compound & space group & functional & calculated band gap Eg in the photovoltaic cell [eV] \\
\hline
Sr₃Si₂As₄ & #15 & HSE06, with r²SCAN's spin-orbit correction & 1.47 \\